DFT results

With transition-state theory on ωB97M-V//r2SCAN+rVV10, we obtain for the reaction O-H* + MoO2Cl2 → O-MoO2Cl* + HCl at a full inhibitor layer of octylphosphonic acid (bound by OctPO3H2 + OH* → PC8H18O3* + H2O; 4.1 per nm²), less one molecule per cell, on OH-terminated amorphous SiO2 (4.1 OH nm⁻²) (1.45 nm² supercell, gas pressure 10 Pa) (remark: not checked against measurements; from a constrained structure, not a true saddle; one patch of a glass that a learned potential made; the reference layer relaxed to a lower form; the separated products may be too high; the slab has a lower form; the top may be a constrained point on the way into the layer; with estimated vibrations) a log10 of the site-normalized net reaction rate in s⁻¹ at 250 °C, with competing channels neglected of 1.0, a log10 of the site-normalized net reaction rate in s⁻¹ at 400 °C, with competing channels neglected of 0.7 and a log10 of the site-normalized net reaction rate in s⁻¹ at 550 °C, with competing channels neglected of 0.5.
With rev-vdW-DF2//r2SCAN+rVV10, we obtain for MoO2Cl2 adsorbed on a full inhibitor layer of (dimethylamino)trimethylsilane (bound by SiMe3(NMe2) → SiC3H9* + C2H6N*; 1.1 per nm²) on (110) face of molybdenum with a half monolayer of atomic oxygen adsorbed in threefold hollow positions (2×1 periodicity) (surface cell area 1.82 nm²) (remark: not checked against measurements; the inhibitors move aside, over an unknown barrier) an energy of molecular adsorption, with negative values meaning bound of -2.09 eV.
Calculations on the reaction Ru(CO)3(C4H5)* + H2 → Ru(CO)2(C4H5)(H2)* + CO on wurtzite CoO(0001) with 5.7 bridging OH per nm² (a model of cobalt's native oxide), carrying the product of Ru(tmm)(CO)3 → C7H5O3Ru* + H* (by C-H scission, and then H2O leaves to the gas, taking the surface's OH with it) (surface cell area 1.40 nm²) with r2SCAN+rVV10 (remark: the precursor's own reaction is doubtful) yield a product-state length of the newly formed Ru–H bond of 1.95 Å.
With transition-state theory on optB88-vdW//r2SCAN+rVV10, we obtain for the reaction Hf(NMe2)4 → HfC8H24N4(H)* (in which the surface's O-H bond parts, with what it took from the surface in brackets; Hf(NMe2)4 = tetrakis(dimethylamido)hafnium) at a full inhibitor layer of FC6H4NH2 (bound by FC6H4NH2 + OH* → C6H5NF* + H2O; 3.3 per nm²), less one molecule per cell, on amorphous HfO2 with 6.7 OH per nm² (1.19 nm² cell, gas at 10 Pa) (remark: not checked against measurements; from a constrained structure, not a true saddle; one patch of a glass that a learned potential made; the product can fall back, so it assumes a further step that takes 1 s; with estimated vibrations) a log10 of the site-normalized net reaction rate in s⁻¹ at 150 °C, with competing channels neglected of -2.8, a log10 of the site-normalized net reaction rate in s⁻¹ at 250 °C, with competing channels neglected of -5.7 and a log10 of the site-normalized net reaction rate in s⁻¹ at 350 °C, with competing channels neglected of -8.1.
Calculations on H2 adsorbed on a full inhibitor layer of trichloro(propyl)silane (bound by Si(nPr)Cl3 → SiC3H7Cl2* + Cl*; 1.7 per nm²) on bare TiN(100) (1.78 nm² cell) with transition-state theory on r2SCAN+rVV10 (remark: this method missed its lab check on layers' densities and losses) yield an Arrhenius activation energy of molecular desorption at 250 °C of 0.21 eV, a log10 of the attempt frequency for molecular desorption in s⁻¹ at 250 °C of 14.6, a base-10 logarithm of the rate constant for desorption of the intact molecule in s⁻¹ at 150 °C of 12.1, a base-10 logarithm of the rate constant for desorption of the intact molecule in s⁻¹ at 250 °C of 12.6, a base-10 logarithm of the rate constant for desorption of the intact molecule in s⁻¹ at 350 °C of 12.9 and a base-10 logarithm of the rate constant for desorption of the intact molecule in s⁻¹ at 450 °C of 13.1.
With transition-state theory on optB88-vdW//r2SCAN+rVV10, we obtain for the reaction C8H20NSi* + H2 → SiMe2(nBu)(NMe2) + H* at a full inhibitor layer of butyl(dimethylamino)dimethylsilane (bound by SiMe2(nBu)(NMe2) → SiC8H20N* + ½ H2; 1.3 per nm²) on bare Cu(111) slab (1.48 nm² supercell, gas pressure 10 Pa) (remark: r2SCAN+rVV10 missed its lab check on layers' densities and losses) a log10 of the site-normalized net reaction rate in s⁻¹ at 150 °C, with competing channels neglected of -6.3, a log10 of the site-normalized net reaction rate in s⁻¹ at 250 °C, with competing channels neglected of -4.6, a log10 of the site-normalized net reaction rate in s⁻¹ at 350 °C, with competing channels neglected of -3.5 and a log10 of the site-normalized net reaction rate in s⁻¹ at 450 °C, with competing channels neglected of -2.6.
With transition-state theory on optB88-vdW//r2SCAN+rVV10, we obtain for the reaction C4H7O2* + H2 → nPrCOOH + H* at a full inhibitor layer of butanoic acid (bound by nPrCOOH → C4H7O2* + ½ H2; 6.3 per nm²) on bare Ru(0001) (1.57 nm² cell, gas at 10 Pa) (remark: r2SCAN+rVV10 missed its lab check on layers' densities and losses) an Arrhenius activation energy of the reaction from the adsorbed state at 250 °C of 0.86 eV, a log10 of the forward rate constant from the adsorbed state (s⁻¹) at 250 °C of 4.6, a log10(k_−1/s⁻¹) for the reverse step at 250 °C of 11.1, an Arrhenius activation energy of the gaseous product's desorption step, 250 °C of 1.17 eV, a base-10 logarithm of the product desorption rate constant in s⁻¹ at 250 °C of 9.1 and a log10 γ (γ = reaction probability per collision) at 250 °C of -11.0.
Calculations on H2O adsorbed on a full inhibitor layer of ethanol (bound by EtOH + OH* → C2H5O* + H2O; 3.4 per nm²) on amorphous WO3 with 4.1 OH per nm² (a model of tungsten's native oxide) (1.46 nm² cell) with transition-state theory on r2SCAN+rVV10 (remark: this method missed its lab check on layers' densities and losses; one patch of a glass that a learned potential made) yield an Arrhenius activation energy of molecular desorption at 250 °C of 0.51 eV, a log10 of the attempt frequency for molecular desorption in s⁻¹ at 250 °C of 16.5, a base-10 logarithm of the rate constant for desorption of the intact molecule in s⁻¹ at 150 °C of 10.4, a base-10 logarithm of the rate constant for desorption of the intact molecule in s⁻¹ at 250 °C of 11.6, a base-10 logarithm of the rate constant for desorption of the intact molecule in s⁻¹ at 350 °C of 12.3 and a base-10 logarithm of the rate constant for desorption of the intact molecule in s⁻¹ at 450 °C of 12.9.
Calculations on the reaction [C4H9S]* + Hf(NMe2)4 → NMe2* + [C4H9S]Hf(NMe2)3 (Hf(NMe2)4 = tetrakis(dimethylamido)hafnium) at a full inhibitor layer of butanethiol (bound by BuSH → C4H9S* + H*; 4.4 per nm²), less one molecule per cell, on bare (010) surface plane of NiSi (Pnma indexing, shortest cell edge along b) (surface cell area 1.13 nm²) with r2SCAN+rVV10 (remark: not checked against measurements; from a constrained structure, not a true saddle; the reference layer relaxed to a lower form; the slab has a lower form) yield an ETS relative to the separated reactants of 1.15 eV.
With transition-state theory on r2SCAN+rVV10, we obtain for MoO2Cl2 adsorbed on a full inhibitor layer of (dimethylamino)trimethylsilane (bound by SiMe3(NMe2) → SiC5H14N* + ½ H2; 2.0 per nm²), less one molecule per cell, on bare Rh(111) slab (0.99 nm² supercell, gas pressure 10 Pa) (remark: not checked against measurements; r2SCAN+rVV10's magnetism here may be an artefact; with estimated vibrations) a lg θeq for molecular adsorption at 400 °C, with no reactions considered of 0.0.
Calculations on the initial uptake of tricarbonyl(trimethylenemethane)ruthenium with no inhibitor on bare WC(0001), ending in W versus amorphous SiO2 with 4.1 OH per nm² (precursor partial pressure 10 Pa) with transition-state theory on optB88-vdW//r2SCAN+rVV10 (no better than guessing on published processes) (remark: r2SCAN+rVV10 missed its lab check on sticking probabilities; first steps on ideal surfaces, not a film's selectivity; one patch of a glass that a learned potential made; the reference surface relaxed to a lower form; the slab has a lower form; this approach missed its lab check on selectivity; uptake on WC(0001) may be too high) yield a log₁₀ of the uptake-rate ratio of WC(0001) to SiO2 at 150 °C of 4.6.
With transition-state theory on ωB97M-V//r2SCAN+rVV10, we obtain for the reaction O-H* + MoF6 → O-MoF5* + HF on hydroxylated rutile SnO2(110), with 4.7 terminal OH and 4.7 bridging OH per nm² (1.29 nm² supercell, gas pressure 10 Pa) (remark: r2SCAN+rVV10 missed its lab check on sticking probabilities; a lower path may exist; a proton moves first, over the path's highest saddle; other bonds change too; sensitive to the slab's thickness) a log10(k_−1/s⁻¹) for the reverse step at 250 °C of 10.4 and a log10 γ (γ = reaction probability per collision) at 250 °C of -1.1.
Calculations on the reaction MoF6 → MoF5* + F* (with one of the surface's O pulled off it and onto the Mo) on OH-terminated amorphous InGaZnO4 (6.9 OH nm⁻²) (1.16 nm² supercell, gas pressure 10 Pa) with transition-state theory on optB88-vdW//r2SCAN+rVV10 (remark: r2SCAN+rVV10 missed its lab check on sticking probabilities; a lower, reacted state exists; an approximate top, which may be no true saddle; includes a rearrangement of the surface; one patch of a glass that a learned potential made; other bonds change too; the product can fall back, so it assumes a further step that takes 1 s; the saddle covers only part of the step; the saddle may be that of another motion; the slab has a lower form; with estimated vibrations) yield a log10 of the site-normalized net reaction rate in s⁻¹ at 150 °C, with competing channels neglected of 2.4, a log10 of the site-normalized net reaction rate in s⁻¹ at 250 °C, with competing channels neglected of 2.2, a log10 of the site-normalized net reaction rate in s⁻¹ at 350 °C, with competing channels neglected of 2.1 and a log10 of the site-normalized net reaction rate in s⁻¹ at 450 °C, with competing channels neglected of 1.3.
Calculations on MoCl5 adsorbed on a full inhibitor layer of butyltrihydroxysilane (bound by Si(nBu)(OH)3 + NH2* → SiC4H11O3* + NH3; 3.4 per nm²) on a-Si3N4 with 4.3 NH2/nm² and 4.3 NH/nm² (surface cell area 1.16 nm²) with transition-state theory on r2SCAN+rVV10 (remark: not checked against measurements; its electronic state is in doubt; one patch of a glass that a learned potential made; the slab has a lower form; with estimated vibrations) yield a base-10 logarithm of the rate constant for desorption of the intact molecule in s⁻¹ at 250 °C of 12.3.
With r2SCAN+rVV10, we obtain for H2 adsorbed on amorphous Al2O3 with 7.2 OH per nm², carrying the product of O-H* + Mo(PhEt)2 → O-Mo(PhEt)(PhEt·H)* (2.22 nm² cell) (remark: not checked against measurements; one patch of a glass that a learned potential made; the slab has a lower form) an energy of molecular adsorption, with negative values meaning bound of -0.06 eV.
Calculations on the reaction [C4H9S]* + HfCl4 → Cl* + [C4H9S]HfCl3* at a full inhibitor layer of butanethiol (bound by BuSH + OH* → C4H9S* + H2O; 5.5 per nm²) on hydroxylated wurtzite ZnO(0001) (5.6 bridging OH/nm²) (surface cell area 1.44 nm²) with HSE06-D3(BJ)//r2SCAN+rVV10 (remark: not checked against measurements; in the adsorbed product the ligand only bridges to the surface; other bonds change too; the polar slab has an unscreened field) yield a reaction energy from the separated reactants to the adsorbed products of 0.27 eV.
Calculations on the reaction MoOCl4 → MoOCl3* + Cl* on distorted cubic TaN(100), bare (surface cell area 1.54 nm²) with r2SCAN+rVV10 (remark: this method missed its lab check on barriers; a bond of the adsorbed molecule is much longer than in the gas; a structure isn't fully relaxed; other bonds change too; the ideal slab's distortion is peculiar to this cell) yield a reaction barrier from the adsorbed state of 0.42 eV.
Calculations on tris(methylcyclopentadienyl)yttrium adsorbed on a full inhibitor layer of (dimethylamino)trimethylsilane (bound by SiMe3(NMe2) → SiC5H14N* + ½ H2; 2.0 per nm²), less one molecule per cell, on bare W(110) slab (surface cell area 1.48 nm²) with r2SCAN+rVV10 (remark: not checked against measurements) yield an energy of molecular adsorption, with negative values meaning bound of -2.61 eV.
Calculations on the reaction MoO2(acac)* + H2 → MoHO(OH)(acac)* on amorphous Ta2O5 with 4.7 OH per nm², carrying the product of O-H* + MoO2(acac)2 → O-MoO2(acac)* + Hacac (1.27 nm² cell) with rev-vdW-DF2//r2SCAN+rVV10 (remark: not checked against measurements; one patch of a glass that a learned potential made; the precursor's own reaction is doubtful; the reference surface relaxed to a lower form; the slab has a lower form) yield a reaction barrier from the adsorbed state of 1.60 eV, an ETS relative to the separated reactants of 1.49 eV and a reaction energy from the separated reactants to the adsorbed products of 0.77 eV.
With transition-state theory on optB88-vdW//r2SCAN+rVV10, we obtain for the reaction C4H12NSi* → CH3* + C3H9NSi* at a full inhibitor layer of bis(dimethylamino)dimethylsilane (bound by SiMe2(NMe2)2 → SiC4H12N* + C2H6N*; 1.3 per nm²) on bare C54-TiSi2(001) (1.57 nm² cell) (remark: r2SCAN+rVV10 missed its lab check on layers' densities and losses; faster ways of decomposing weren't searched; the product can fall back, so it assumes a further step that takes 1 s; the products may lie far above their lowest places; the slab has a lower form; with estimated vibrations) a log10 of the site-normalized net reaction rate in s⁻¹ at 150 °C, with competing channels neglected of -5.8, a log10 of the site-normalized net reaction rate in s⁻¹ at 250 °C, with competing channels neglected of -4.8, a log10 of the site-normalized net reaction rate in s⁻¹ at 350 °C, with competing channels neglected of -4.1 and a log10 of the site-normalized net reaction rate in s⁻¹ at 450 °C, with competing channels neglected of -3.7.
With RPBE//r2SCAN+rVV10, we obtain for the reaction C4H9S* → C4H9* + S* at a full inhibitor layer of butanethiol (bound by BuSH + OH* → C4H9S* + H2O; 3.8 per nm²) on disordered RuO2 layer on Ru(0001), with 3.8 OH per nm² (a model of ruthenium's native oxide) (surface cell area 1.57 nm²) (remark: r2SCAN+rVV10 missed its lab check on layers' densities and losses; its electronic state is in doubt; one patch of a glass that a learned potential made) an energy barrier of 1.41 eV.
With rev-vdW-DF2//r2SCAN+rVV10, we obtain for the reaction O-H* + Ru(EtCp)2 → O-Ru(EtCp)* + EtCpH (Ru(EtCp)2 = bis(ethylcyclopentadienyl)ruthenium) on GaN(0001), with OH on three in four of the top Ga atoms and H2O on the rest (1.05 nm² cell) (remark: not checked against measurements; the polar slab has an unscreened field; the slab has a lower form) a reaction energy from the separated reactants to the adsorbed products of 0.98 eV and a reaction energy to the fully separated products, referenced to the separated reactants of 0.89 eV.
Calculations on tetraisopropoxohafnium adsorbed on bare Pt(111) (1.67 nm² cell) with r2SCAN+rVV10 (remark: its electronic state is in doubt) yield a minimum interatomic distance between Hf of the adsorbed molecule and Pt of the substrate surface of 2.83 Å, a minimum interatomic distance between O of the adsorbed molecule and Pt of the substrate surface of 2.09 Å, a relative lengthening of the molecule's most elongated Hf-O bond upon adsorption of 11 % and a net Bader charge of the adsorbed molecule of 0.29 e.
Calculations on the reaction HfCp2Cl2 → Hf(C5H5)2Cl* + Cl* (HfCp2Cl2 = dichlorobis(cyclopentadienyl)hafnium) on bare Co(0001) (0.84 nm² cell, gas at 10 Pa) with transition-state theory on optB88-vdW//r2SCAN+rVV10 (remark: r2SCAN+rVV10 missed its lab check on sticking probabilities; a higher saddle may lie on the way; crowded by its periodic images; the adsorbed molecule has a nearly broken bond; the product can fall back, so it assumes a further step that takes 1 s) yield a log10 of the site-normalized net reaction rate in s⁻¹ at 150 °C, with competing channels neglected of 2.5, a log10 of the site-normalized net reaction rate in s⁻¹ at 250 °C, with competing channels neglected of 2.0, a log10 of the site-normalized net reaction rate in s⁻¹ at 350 °C, with competing channels neglected of 0.6 and a log10 of the site-normalized net reaction rate in s⁻¹ at 450 °C, with competing channels neglected of -1.3.